Simulation summary

HSE06 on r2SCAN+rVV10 geometries gives (La, Al) co-substituted perovskite BaTiO3 (3 La on Ba sites and 3 Al on Ti sites per 8 formula units) (one quasi-random realization, no residual stress) (remark: not checked against measurements) an energy relative to 0.625 perovskite BaTiO3 + 0.375 perovskite LaAlO3 of 158.4 meV per formula unit.